First-principles data

| Crystal | System | Functional | Remark | Result |
|---|---|---|---|---|
| F on O's site in amorphous InGaZnO4 (cooled at 3 K/ps) | at an O site originally bonded to Zn at 2.02 Å, In at 2.07 Å, Zn at 2.10 Å, In at 2.12 Å, Fermi level at the conduction band minimum, against ½F2 and ½O2 | HSE06 (relaxed in HSE06) | a learned potential made the glass; not checked against measurements; one site in one model; the ion has left its site, so it's more like an interstitial near a neutral vacancy | energy required to form the defect in charge state -1 0.46 eV |
| MoOCl2(ads) → MoCl2(ads) + O(ads) on Si-terminated tetragonal MoSi2(112) | - | RPBE//rev-vdW-DF2 | this method puts whole depositions too far uphill | ΔE_rxn (species adsorbed separately) -0.72 eV |
| amorphous In-Ga-Zn oxide (In:Ga:Zn = 3:1:2) | O atom (bonded to 1 In, 1 Ga and 2 Zn; 3.72 Å from the defect) at interstitial H (charge -1; as a hydroxyl; nearest metals Ga at 2.5 Å, In at 2.8 Å, Zn at 2.8 Å, Zn at 3.2 Å and Ga at 3.3 Å) | LAK on r²SCAN geometries | such values missed their lab check; a learned potential made the glass; it may ionize in a larger cell; metals trap two of the electrons, and in HSE06 such forms are almost never as stable as charge +1; the sign means little, as η is near 1 | electric quadrupole coupling constant C_Q of the O-17 nucleus 1.69 MHz |
| a shorted capacitor of wurtzite AlN (0001) between Mo-ended MoN(0001) electrodes | 8 cation planes thick, NiAs-type MoN strained to fit the film, abrupt single-domain model | r²SCAN+rVV10 | not checked against measurements | out-of-plane electric field E_film (negative if opposed to the polarization P) 3.7 MV/cm |
| InSb | O_i | DFT-HSE06 | a further charge may be stable; a lower state may be missing; this method missed its lab check | only stable charge state q 0.00 e |
| niobium–lanthanum neutral-atom pair in isolation | lowest-energy electronic solution found, vs. two non-interacting atoms | scalar-relativistic MP2 | not checked against measurements; less sure, as one determinant describes the pair poorly | interaction energy at a separation of 2 Å -2.644 eV; interaction energy at a separation of 2.2 Å -3.292 eV |
| the gas-phase dissociative ionization e⁻ + Ta(NEt)Br3 → TaBr3 + NEt⁺ (rearranged) + 2 e⁻ | - | B2GP-PLYP-D3(BJ)//ωB97X-D3(BJ) | not checked against measurements; a ground state's spin is unsure | thermochemical threshold at 0 K 13.58 eV |
| Si | C_Si–H_i center, charge 0, spin 1/2, about C3v symmetry, nucleus: Si with 4 Si at 2.31 to 2.35 Å, 2.31 Å from the atom with the most spin, mean of 3 alike | DFT-HSE06 | - | spin density integrated over the atom's Voronoi cell 0.017 electrons; l = 0 projected spin population in the atom's PAW sphere -0.002 electrons; integrated p spin density inside the atomic PAW sphere -0.006 electrons; d-orbital spin population in the atom's PAW sphere 0.006 electrons |